Simulation summary

With LAK on r2SCAN geometries, we obtain for an H atom (neighbours Ga at 1.62 Å (which has 3 O), Zn at 1.92 Å (4 O); nearest O at 2.48 and 2.65 Å) at an O vacancy holding two H (charge +2; as one H on metal and a hydroxyl; the missing O was bonded to 2 In, 1 Ga and 1 Zn; nearest metals Zn at 2.0 Å, Ga at 2.1 Å, In at 2.6 Å, In at 2.7 Å and Ga at 3.3 Å) in low-density amorphous InGaZnO4 (4.75 g/cm³) (remark: such values missed their lab check, which had only other elements; a learned potential made the glass) a ²H quadrupolar coupling constant (C_Q) of 0.074 MHz and an EFG asymmetry parameter η of 0.17.